| formula | symmetry | case | method | remark | result |
|---|---|---|---|---|---|
| amorphous oxide of Ga and Zn in the atomic ratio 1:5 | - | O atom (neighbours Ga at 1.80 Å (which has 3 O), Ga at 1.86 Å (4 O), Zn at 1.99 Å (4 O); 2.76 Å from the defect) at an O vacancy (charge +2; the missing O was bonded to 2 Ga and 1 Zn; nearest metals Ga at 2.1 Å, Zn at 2.6 Å, Zn at 3.0 Å, Ga at 3.3 Å and Zn at 3.4 Å), 1 eV broadening, energy scale calibrated to ZnO's measured peak | r²SCAN with a full core hole | not checked against measurements; a learned potential made the glass | O K-edge absorption cross section at the 1st of 2 peaks 0.70 Mb; O K-edge XAS peak cross-section (peak 2 of 2) 1.06 Mb |
| In-Ga-Zn oxide (amorphous, 5:1:6 metal atomic ratio) | - | Zn atom (bonded to 4 O; 3.78 Å from the defect) at an O vacancy (charge +2; the missing O was bonded to 4 Zn; nearest metals Zn at 2.0 Å, Zn at 2.1 Å, Zn at 2.1 Å, Zn at 2.3 Å and Ga at 3.3 Å) | LAK on r²SCAN geometries | such values missed their lab check; a learned potential made the glass | ⁶⁷Zn quadrupole coupling constant (C_Q) 20.8 MHz |
| β-phase ZrF₄(100) | - | ligand transfer F* + Zn(C2H5)2 → C2H5* + ZnF(C2H5), which hands C2H5 to a top Zr atom (originally bonded to 6 F), 1.54 nm² cell | r²SCAN+rVV10 | not checked against measurements | E_ads before reaction (negative = bound) -0.63 eV; reaction energy ΔE = E(separated products) − E(separated reactants) 0.80 eV |
| In-Ga-Zn oxide (amorphous, 10:1:1 metal atomic ratio) | - | O atom (bonded to 4 In; 3.68 Å from the defect) at an O vacancy (charge +2; the missing O was bonded to 4 In; nearest metals In at 2.1 Å, In at 2.4 Å, In at 2.4 Å, In at 2.7 Å and In at 3.6 Å) | HSE06 on r²SCAN geometries | such values missed their lab check; a learned potential made the glass | ¹⁷O C_Q 2.29 MHz |
| the gas-phase dissociative ionization e⁻ + SePhCl → SeCl⁺ + Ph + 2 e⁻ | - | - | PBE0-D3(BJ)//ωB97X-D3(BJ) | not checked against measurements | thermochemical threshold Eth(0 K) 12.34 eV |
| Ti₃₆Si₂₄N₄₀ in the amorphous state | - | melt-quenched | PBEsol | not fully relaxed; a learned potential made the glass | minimum Si–Si pair distance r_min 2.30 angstrom; closest Si···Ti contact 2.43 angstrom; closest Si···N contact 1.68 angstrom; minimum Ti–Ti pair distance r_min 2.65 angstrom; closest Ti···N contact 1.85 angstrom; minimum N–N pair distance r_min 2.41 angstrom |
| hexagonal lanthana | P3̄m1, no. 164 | O-site C, net spin 0 μB at charge +4 and 1 μB at charge +3, in a metastable form at charge +3 | HSE06 | it has rearranged away from the named sites; one charge is never the lowest (negative U); an unsure charge correction; such barriers missed their lab check, and real ones can be far lower | Marcus barrier for electron capture in charge state +4 0.03 eV |
| (2×1)-reconstructed Ge(100) surface with each dimer atom capped by a single H | - | etch step (*Ge)2GeF2 + HF(g) + NH3(g) → (*Ge)GeF3 + *GeH + NH3(g) (HF breaking the Ge-Ge back bond, with NH3 as the proton's relay; once the site has reacted with 1 HF), 1.28 nm² cell | r²SCAN+rVV10 | - | bond length d_Ge–F in the product for the bond formed in the reaction 1.75 angstrom; bond length d_Ge–H in the product for the bond formed in the reaction 1.55 angstrom |
| phosphorus (P) | Cmce, no. 64 | cleavage along the (001) plane, black-phosphorus-type structure, axes a < c < b, cut between atomic planes 0.76 Å apart | r²SCAN+rVV10 | not checked against measurements | ideal work of separation to form two surfaces relaxed with (1×1) periodicity 1.903 J/m²; sum of the unrelaxed surface energies of the two cleavage faces (γ1 + γ2) 2.01 J/m²; maximum traction under rigid separation 11.9 GPa; opening displacement at peak traction 0.8 angstrom; ideal work of separation per severed bond (no relaxation) 2.21 eV |
| Ta₇₂Si₁₈N₁₀ in the amorphous state | - | melt-quenched | PBEsol | a learned potential made the glass | minimum N–N pair distance r_min 2.60 angstrom; closest N···Si contact 2.72 angstrom; closest N···Ta contact 2.01 angstrom; minimum Si–Si pair distance r_min 2.35 angstrom; closest Si···Ta contact 2.44 angstrom; minimum Ta–Ta pair distance r_min 2.56 angstrom |
| reaction Rh(acac)(cod)* → Rh(cod)* + acac* on Rh(111) precovered with 2.5 CH3 per nm² | - | 1.57 nm² cell, acac: acetylacetonate, cod: 1,5-cyclooctadiene | harmonic transition-state theory on RPBE//rev-vdW-DF2 | the layer rearranges into a higher form than its reference, and a lower one may exist; the search may have missed a lower arrangement of the layer; DFT didn't follow the whole path; may be too fast, as any rise to the separated fragments isn't counted; the reactant is unbound in this method, so this means little | lg(k_fwd/s⁻¹) at 200 °C 8.6; lg(k_fwd/s⁻¹) at 300 °C 9.5; lg(k_fwd/s⁻¹) at 400 °C 10.1 |
| 4H-silicon carbide | - | Si-site S, 4H polytype, charge -1, spin 1/2, on the quasi-cubic site of Si, about Cs symmetry, nucleus: C with 4 Si at 1.88 to 1.90 Å, 5.39 Å from the atom with the most spin, mean of 2 alike | HSE06 | - | ¹³C hyperfine A-tensor eigenvalue closest to zero 9.37 MHz; intermediate-magnitude principal value of the ¹³C hyperfine tensor 9.45 MHz; principal ¹³C hyperfine coupling constant of largest magnitude 11.6 MHz; core-polarization correction to the ¹³C Fermi-contact hyperfine coupling -0.42 MHz |
| zirconium monocarbide (ZrC) | Fm3̄m, no. 225 | vacancy-mediated Ni diffusion, on Zr's site, paired with a vacancy of Zr, rich limits set by the pure elements or spontaneous vacancies, ignoring other compounds | optB86b-vdW on r²SCAN geometries | the same calculation in r2SCAN missed its lab check; a lower path may be missing; diffusion in real samples may be far faster | diffusion activation energy at the equilibrium vacancy concentration under Zr-rich conditions 9.52 eV; diffusion activation energy at the equilibrium vacancy concentration under C-rich conditions 8.34 eV |
| oxidative addition of HF to Rh(C₂H₄)(acac) in the gas phase, giving RhH(C₂H₄)(acac)F | - | acac: acetylacetonate | transition-state theory with Eckart tunneling on r²SCAN-D4//ωB97X-D3(BJ) | the same calculation in ωB97M-V missed its lab check on rates; may be far slower at low pressure | log₁₀[k∞(100 °C)/(cm³ molec⁻¹ s⁻¹)] -10.0; log₁₀[k∞(200 °C)/(cm³ molec⁻¹ s⁻¹)] -10.6; log₁₀[k∞(300 °C)/(cm³ molec⁻¹ s⁻¹)] -11.0; log₁₀[k∞(400 °C)/(cm³ molec⁻¹ s⁻¹)] -11.3 |
| In-Ga-Zn oxide (amorphous, 2:3:1 metal atomic ratio) | - | Zn atom (bonded to 4 O; to 5 O without the defect; 3.64 Å from the defect) at interstitial H (charge -1; as a hydroxyl; nearest metals In at 2.6 Å, Ga at 2.6 Å, In at 2.7 Å, Ga at 2.8 Å and In at 2.8 Å) | LAK on r²SCAN geometries | such values missed their lab check; a learned potential made the glass; metals trap two of the electrons, and in HSE06 such forms are almost never as stable as charge +1; includes a lasting rearrangement of the glass | ⁶⁷Zn quadrupole coupling constant (C_Q) -26.0 MHz |
| bare MgO(100) | - | ordered monolayer of the carboxylic acid C5H10O2 (R-COOH → RCOO* + H*, R = butyl, H* on a surface anion), 3.79 molecules per nm², 1 per cell | optB88-vdW on rev-vdW-DF2 geometries | this kind of calculation missed its lab check; such changes were mostly too negative | work function shift ΔΦ on coating (vacuum-level step, excluding band bending) 0.90 eV |
| aqueous SiF₃-N(CH₃)SiH₃ + F⁻ reaction (Si–N cleavage, SiCN cluster model) | - | 3 further explicit waters, etchant at 1 mol/L, associative path | ωB97M-V/SMD//B3LYP-D4 | this method missed its lab check; ωB97M-V's Si-N barriers are far below those from measured etch rates | gas-phase electronic contribution to ΔG‡ at 25 °C 59.9 kJ/mol; continuum solvation contribution to ΔG‡ at 25 °C -24.3 kJ/mol; ΔZPE term of the free-energy barrier ΔG‡ at 25 °C -8.4 kJ/mol; thermal enthalpy term in the activation free energy at 25 °C -6.2 kJ/mol; −TΔS‡ at 25 °C 15.4 kJ/mol |
| Y/V co-substituted ZrO₂ (monoclinic, P21/c) with cation fractions of 9.38% and 9.38%, respectively | - | stress-free, one quasi-random Zr26Y3V3O64 cell | LDA | not checked against measurements; the polar phase is strongly distorted | energy relative to the polar o-phase (Pca2_1) -11.5 meV per formula unit |
| amorphous oxide of Ga and Zn in the atomic ratio 1:1 | - | Ga atom (bonded to 4 O; 3.84 Å from the defect) at an O vacancy holding one H (charge -1; as H on metal; the missing O was bonded to 1 Ga and 2 Zn; nearest metals Zn at 1.5 Å, Zn at 2.1 Å, Ga at 2.7 Å, Ga at 2.9 Å and Ga at 3.4 Å) | r2SCAN | not checked against measurements; a learned potential made the glass; metals trap two of the electrons; without the cell's charged background, about 0.2 eV higher per unit of positive charge; with the core hole its sign may differ | initial-state Ga 1s core-level binding energy shift relative to the Ga average in the defect-free film -0.30 eV; initial-state gallium 1s core-electron binding energy minus that of the same atom without the defect -0.04 eV |
| F-43m BP containing 6.7×10²⁰ cm⁻³ of Ge_B defects (1.56% of B sites) | - | periodic array of neutral dopants, at the undoped r2SCAN lattice, no spin-orbit coupling | TASK on r²SCAN geometries | not checked against measurements | valence-band shift ΔEv relative to the undoped crystal, aligned at the host cores -0.017 eV; band-unfolding weight of the VBM state 99 %; Ge share of the VB edge 0.9 %; conduction-band shift ΔEc relative to the undoped crystal, aligned at the host cores -0.075 eV; Bloch spectral weight of the CB edge 97 %; CBM weight on Ge 2.7 % |
| the reaction Ru(dmbd)(CO)3* → Ru(CH3C(CH)C(CH2)CH3)(CO)3* + H* on Ru(10-15) precovered with 1.2 dmbd per nm² | - | 1.69 nm² cell, dmbd: 2,3-dimethylbutadiene | harmonic transition-state theory on r²SCAN+rVV10//rev-vdW-DF2 | the same calculation in rev-vdW-DF2 missed its lab check on clean surfaces' barriers; an adsorbed state may be short-lived; may be too fast, as any rise to the separated fragments isn't counted | lg(k_fwd/s⁻¹) at 200 °C 8.0; lg(k_fwd/s⁻¹) at 300 °C 8.6; lg(k_fwd/s⁻¹) at 400 °C 9.0 |
| [Ti(C₆H₅O)(OH)(H₂O)₄]²⁺ complex in water | - | octahedral, singlet, ligand bound by 1 phenolic O; ligand, in any protonation state: phenolate | B3LYP-D4/C-PCM with no outer waters | - | internuclear distance between the most positively charged H and the O bonded to it 0.973 angstrom; zero-point vibrational energy 544.6 kJ/mol; number of atoms coordinated to Ti 6 |
| monoclinic zirconium dioxide | - | complex formed by Zr-site Nb and O-site C, charge 0, spin 1/2, on the O site with 4 Zr at a mean 2.21 Å, about C1 symmetry, nucleus: C with 1 Nb at 2.01 Å and 3 Zr at 2.27 to 2.38 Å, part of the defect and with the most spin | HSE06 | this charge is never the stable one | ¹³C hyperfine A-tensor eigenvalue closest to zero -22.9 MHz; intermediate-magnitude principal value of the ¹³C hyperfine tensor -26.4 MHz; principal ¹³C hyperfine coupling constant of largest magnitude 145 MHz; core-polarization correction to the ¹³C Fermi-contact hyperfine coupling -68.7 MHz |
| amorphous In-Ga oxide (In:Ga = 1:1) | - | O atom (bonded to 1 In and 2 Ga; 3.28 Å from the defect) at interstitial H (charge -1; as a hydroxyl; nearest metals Ga at 2.3 Å, Ga at 2.6 Å, In at 2.6 Å, In at 2.9 Å and Ga at 3.1 Å) | LAK on r²SCAN geometries | such values missed their lab check; a learned potential made the glass; metals trap two of the electrons, and in HSE06 such forms are almost never as stable as charge +1; includes a lasting rearrangement of the glass | ¹⁷O C_Q 6.05 MHz |
| 4H-SiC:O (P63mc, [O] = 1.3×10²¹ cm⁻³, 2.78% of Si sites) | - | periodic array of neutral dopants, site beside 4 C (hexagonal), at the undoped r2SCAN lattice, site symmetry m, no spin-orbit coupling | HSE06 on r²SCAN geometries | not checked against measurements | calculated undoped host band gap 3.137 eV |
| tantalum diboride (TaB₂) | P6/mmm, no. 191 | vacancy-mediated W diffusion, on Ta's site, paired with a vacancy of Ta | optB86b-vdW on r²SCAN geometries | not checked against measurements; activation energies built on it missed their lab check | barrier to migration parallel to the (001) plane 5.61 eV; upper-bound activation energy for migration in three dimensions 8.11 eV; E_saddle,max (solute hops) − E_min (solute–vacancy pair) 5.14 eV |
| orthorhombic (Pca2_1) ZrO₂(001) ferroelectric capacitor with Ti-terminated TiN(111) electrodes at zero bias | - | 8 cation planes thick, rock-salt TiN strained to fit the film, abrupt single-domain model, polarization counted from cubic fluorite, with 1/2 O removed and 1/2 N added for each outermost cation at its top interface | r²SCAN+rVV10 | not checked against measurements; a band edge is near the Fermi level in r2SCAN+rVV10, so carriers may spill into the film; electrons in the film probably pin an interface's barrier | interface-averaged electron Schottky barrier in the up-polarized state minus that in the down-polarized state -0.08 eV |
| thermal ALD of TiSi₂ on Si/Ti-terminated C54-TiSi₂(131) (axes a < b < c) from Ti(C₆H₆)₂, then Si₂H₆ | - | doses: 10 Pa for 2 s then 100 Pa for 10 s, with 5 s purges | a mean-field microkinetic model on rev-vdW-DF2 (worse than guessing on published processes) | this model missed its lab check; the model has no sink for the precursor's carbon, so any that stays limits growth; saturation is unsure, as dense layers rebuild the surface; no growth of TiSi2, with solid SiC favoured; that may be false, as this functional puts deposition too far uphill | net number of Si atoms deposited per unit area per cycle at 100 °C 0.00 atoms/nm²; net number of Ti atoms deposited per unit area per cycle at 100 °C 0.00 atoms/nm²; net number of Si atoms deposited per unit area per cycle at 200 °C 0.00 atoms/nm²; net number of Ti atoms deposited per unit area per cycle at 200 °C 0.00 atoms/nm²; net number of Si atoms deposited per unit area per cycle at 300 °C 0.00 atoms/nm²; net number of Ti atoms deposited per unit area per cycle at 300 °C 0.00 atoms/nm² |
| tetragonal PTO | P4mm, no. 99 | Ti-site vanadium | HSE06 | this method missed its lab check | highest stable charge state 1 e; q_min (lowest stable charge state) -1 e |
| N(CH3)2 adsorbed on Al-terminated Al3Ti(110) precovered with 8.6 C per nm² | - | 1.4 nm² cell | optB88-vdW//rev-vdW-DF2 | the same calculation in rev-vdW-DF2 missed its lab check on clean surfaces; the surface itself rearranges; the layer rearranges into a lower form than its reference; the layer has a lower arrangement that the search missed; may include a further rebuilding of the surface | reaction energy to form it from the gases CH₄, NH₃ and H₂ -0.55 eV; ΔE_ads relative to the clean surface (positive = weaker adsorption) -1.21 eV |
| gallium(III) arsenide (GaAs) | - | complex formed by As-site O and Ga-site Be, charge 0, atom: O with 3 Ga at 2.01 Å, part of the defect | r²SCAN ΔSCF | such values missed their lab check; one k-point can split like atoms by about 0.3 eV | O 1s XPS chemical shift vs. O on the As site (q = +1) -0.20 eV; O 1s initial-state CLS vs. O_As (q = +1) -0.27 eV; final-state contribution to the O 1s core-level shift relative to O on the As site in charge state +1 0.07 eV |
| gold (Au) | Fm3̄m, no. 225 | interstitial F diffusion | r²SCAN + harmonic transition-state theory | not checked against measurements; most of the impurity would be trapped at vacancies, so a measured diffusivity would be lower | log10 of the diffusion coefficient in m²/s at 100 °C -11.5; log10 of the diffusion coefficient in m²/s at 400 °C -9.3; log10 of the diffusion coefficient in m²/s at 800 °C -8.3; effective activation energy of diffusivity, −kB d(ln D)/d(1/T), at 400 °C 0.36 eV; base-10 logarithm of the Arrhenius prefactor for diffusion in m²/s at 400 °C -6.6 |